Calculated properties

Hf5ZrGa2O2 in Amm2
functional: HSEsol+SOC
remark: doubtful: it includes the strain energy of another functional's geometry
excess enthalpy over a mechanical mixture of Cmcm Zr3GaO and Cmcm Hf3GaO: 2.081 meV per atom